r2SCAN meta-GGA gives Mg3Rh5 (Cmmm) a largest magnetic moment from the spin density integrated over an atomic sphere of 0.57 μ_B. r2SCAN meta-GGA predicts that Y2HfRh5B2 (P4/mbm) has a worst-axis ρ_0λ of 65.6 ×10⁻¹⁶ Ω m². r²SCAN+rVV10 gives CsUOBr4 (C2/m) a mean Cs Bader volume of 36.7 Å3, a mean U Bader volume of 17.7 Å3, a mean O Bader volume of 16.2 Å3 and a mean Br Bader volume of 38.1 Å3. r2SCAN meta-GGA predicts that AlSnAsO6 (P-31c) has a bulk elastic modulus of 228 GPa. r2SCAN meta-GGA gives SrMgIrZn (R3m) a plasma energy ħω_p of 3.81 eV, a √⟨v_F²⟩ of 5.31 ×10⁵ m/s, a resistivity–mean free path product (ρλ) of 20.2 ×10⁻¹⁶ Ω m², a lowest plasma frequency ω_p of 2.78 eV, a maximum Drude plasma frequency of 4.23 eV and a resistivity scaling figure of merit ρλ for the best axis of 17.6 ×10⁻¹⁶ Ω m². HSE06 hybrid DFT predicts that Sr3Sn2MoO9 (C2/m) has a calculated smallest direct band-gap energy E_g,dir of 1.85 eV. r²SCAN+rVV10 predicts that Tl2CeAs2O6 (C2/m) has a N_v at room temperature of 3.2e+19 cm^-3 and an energy spacing of the two uppermost valence bands of 1.14 eV. r2SCAN meta-GGA predicts that VRhIr2 (Ama2) has a magnetic moment per atom of 0.00 μB per atom. r2SCAN meta-GGA predicts that Rb8In11 (R-3c) has a formation energy per atom of -0.27 eV/atom. r2SCAN meta-GGA gives Ca3Ni2Zn4 (C2/m) a bulk elastic modulus of 52 GPa. r2SCAN meta-GGA gives LuNi5 (P6/mmm) an interband contribution to ε_2 at 0.5 eV of 83, an interband contribution to ε_2 at 0.75 eV of 62, an interband contribution to ε_2 at 1 eV of 40, an interband contribution to ε_2 at 1.25 eV of 33, an interband contribution to ε_2 at 1.5 eV of 26 and an interband contribution to ε_2 at 2 eV of 20. r²SCAN+U gives CsNiAsF6 (C2) a magnetisation μ_0M of 0.14 T. r²SCAN+rVV10 gives Sr3CaRh (C2221) an electronic density of states at the Fermi level N(E_F) of 0.64 per eV per atom. r2SCAN meta-GGA gives Ba3Pd2Zn3 (Cmcm) a formation energy per atom of -0.45 eV/atom. r2SCAN meta-GGA gives TbIrSi3 (I4mm) a Tb 5d PDOS at E_F (states/eV/Tb atom) of 0.23, an Ir 5d PDOS at E_F (states/eV/Ir atom) of 0.23 and a Si 3p PDOS at E_F (states/eV/Si atom) of 0.19. HSE06 hybrid DFT predicts that KNaTiF6 (P312) has a calculated band gap E_g of 7.32 eV.